Compound & System & Functional & Remark & Quadrupole coupling C_Q of ⁷¹Ga [MHz] \\
\hline
amorphous oxide of In and Ga in the atomic ratio 1:5 & Ga atom (bonded to 5 O at 1.86 to 1.98 Å) (the higher in coupling of 2 such), pristine structure from quench run 7 & HSE06 on r2SCAN geometries & such values missed their lab check; a learned potential made the glass & -14.2 \\